First-principles data

Within rev-vdW-DF2, Ti(CH3)Cl3 adsorbed on Al-terminated γ-TiAl(110) precovered with 8.8 H per nm² (1.37 nm² cell) is found to have a longest Ti-Cl bond length within the adsorbate of 2.50 Å.